Simulation summary

Task: estimate the r2SCAN meta-GGA result for Li2Mg2In [R-3m].
Answer: cell volume per atom 20.3 Å^3/atom

Q: What does HSE06 with spin-orbit coupling give for CaHgSn2O6 [Pmn21]?
A: The computed band gap is 2.37 eV.

Q: What does r2SCAN meta-GGA give for GaMo3Te3 [P63/m]?
A: The ρ is 7.07 g/cm³, the E_compound − E_competing phases is 81 meV/atom and the cohesive energy is 4.01 eV/atom.

Task: estimate the r2SCAN meta-GGA result for LiMgIn [I4mm].
Answer: net magnetization 0.00 μ_B/atom

Task: estimate the r2SCAN meta-GGA result for BeB2C2 [Pmc21].
Answer: ρ 2.29 g/cm³ and cohesive energy 6.42 eV/atom

Q: What does r2SCAN meta-GGA give for KMg3In2 [P6/mmm]?
A: The ρ is 3.32 g/cm³, the E_compound − E_competing phases is 86 meV/atom, the cohesive energy is 1.88 eV/atom and the total density of states (TDOS) at E_F is 0.55 per eV per atom.

Q: What does HSE06 hybrid DFT give for delafossite AgInO2 [R-3m]?
A: The net magnetization is 0.00 μ_B/atom.

Task: estimate the r2SCAN meta-GGA result for LaYbInH2 [I4mm].
Answer: computed band gap 0.00 eV